[PET-OMAD-S (machine-learned potential)] Mg2CdZnS4 (I-42m, #121): elastic stiffness c44 = 27.84 GPa, highest Γ-point phonon frequency of the simulation cell = 344.7 cm⁻¹, VRH Poisson's ratio = 0.354, longitudinal acoustic velocity (polycrystalline average) = 5.151 km s⁻¹, transverse elastic wave velocity in the polycrystal = 2.449 km s⁻¹, Debye temperature from elastic constants = 292.0 K
[PET-OMAD-S (machine-learned potential)] BaAgP (P-6m2): elastic stiffness c44 = 21.32 GPa, VRH Poisson's ratio = 0.275, longitudinal acoustic velocity (polycrystalline average) = 3.845 km s⁻¹, transverse elastic wave velocity in the polycrystal = 2.143 km s⁻¹, Debye temperature from elastic constants = 242.0 K
[MEAM (force field)] MnFe2Ni (I4/mmm, #139): elastic stiffness c44 = 71.96 GPa, VRH Poisson's ratio = 0.363, longitudinal acoustic velocity (polycrystalline average) = 5.278 km s⁻¹, transverse elastic wave velocity in the polycrystal = 2.449 km s⁻¹, Debye temperature from elastic constants = 360.5 K
[DFT (PBEsol)] ZrAu2Al (Fm-3m, #225): elastic stiffness c44 = 37.14 GPa, VRH Poisson's ratio = 0.431, longitudinal acoustic velocity (polycrystalline average) = 3.893 km s⁻¹, transverse elastic wave velocity in the polycrystal = 1.354 km s⁻¹, Debye temperature from elastic constants = 175.7 K